Simulation summary

r²SCAN+SOC gives Cu2InAlTe4 (I-4) (remark: The undoped crystal's own electrons and holes change the coefficient by 10 μV/K or more up to 10¹⁸ per cm³ at 900 K, and the second set's often at heavier doping and lower temperature too. Those values hang on the gap, and on giving electrons and holes the same relaxation time. r2SCAN usually makes a gap too narrow. HSE06 gives these bands a gap of 1.34 eV) a undoped carriers of each sign (600 K) of 9.5e+15 per cm³ and a undoped carriers of each sign (900 K) of 3.5e+17 per cm³.
r²SCAN+rVV10 predicts that ordered W0.75Mo0.25S2 (No. 187) has a compliances at 0 K (S11 + S12) of 3.30 1/TPa, a compliances at 0 K (S13) of -0.68 1/TPa and a compliances at 0 K (S33) of 21.5 1/TPa.